Calculated properties

Compound & Symmetry & Case & Method & Remark & Result \\
\hline
cubic perovskite BaNbO3 & - & (100) face & r2SCAN+rVV10 & - & γ_surf 1.48 J/m2 \\
CsYZnTe3 & Cmcm & - & HSE06+D3 & - & calculated energy band gap 1.98 eV \\
GdSeI & Pmmn & - & r2SCAN+rVV10 & - & K0 20 GPa \\
MgBe2Te3 & Cmc21 & (110) face & r²SCAN & - & γ_surf 0.33 J/m2 \\
LaNi4(AsO3)(AsO5)(AsO4) & P1 & - & r2SCAN+U+rVV10 & - & shear modulus G 50 GPa; elastic modulus 125 GPa \\
Zr5Sn3P & P63/mcm & (10-12) face & r²SCAN & - & work function Φ 3.59 eV \\
Sr3NiZn2 & Pnma & - & r2SCAN+rVV10 & - & theoretical density 4.27 g/cm³; decomposition energy (negative if stable) 36 meV per atom; atomisation energy per atom 2.47 eV/atom; D(EF) 0.71 per eV per atom \\
ordered GeSe0.2S0.8 & P21/c & - & r2SCAN+rVV10 & - & total magnetic moment per atom 0.00 μ_B/atom \\
SrY2Si3O10 & P-1 & (100) surface, atoms: as cut & r2SCAN+rVV10 & - & ionization energy (IE) calculated with a semilocal XC functional 9.22 eV; semilocal EA 3.51 eV \\
MgZr6N & P-1 & - & r²SCAN & - & total magnetic moment per atom 0.00 μ_B/atom \\
ZrFe6Ga6 & Immm & - & r²SCAN & - & V/N 13.9 Å^3/atom \\
YAl3N4 & Cm & - & r2SCAN+rVV10 & - & shear modulus G 63 GPa; elastic modulus 167 GPa \\
TaMoB2 & Amm2 & - & r²SCAN & - & elongation of the equilibrium crystal habit 1.02; flatness of the crystal's equilibrium form 1.001; surface area fraction of the dominant form on the equilibrium crystal shape 54 %; Wulff-averaged surface energy 3.00 J/m2; formation energy of a 5 nm nanoparticle -0.450 eV/atom; sphericity of the Wulff shape 0.93 \\
K2PtTe2 & Immm & - & r²SCAN & - & total magnetic moment per atom 0.00 μ_B/atom \\
YVO3 & Pnma & (121) surface & r²SCAN & on (121), O next to V and Y, H to O & dissociative chemisorption energy of H2O with neighbouring fragments, using the run's exchange-correlation functional -1.56 eV \\
ordered In0.25Al0.75Te & P63mc & - & HSE & - & Nv*K* for holes (HSE06) 1.7; minimum effective mass of holes over all directions at the HSE06 level 0.16 mₑ; largest eigenvalue of the HSE06 hole effective mass tensor 0.95 mₑ; smallest HSE06 direct gap between the top two valence bands near the band edge 0.17 eV; assured valence-band Fermi surface complexity factor Nv*K* from HSE06 1.7; assured DOS mass md* for holes from HSE06 0.50 mₑ \\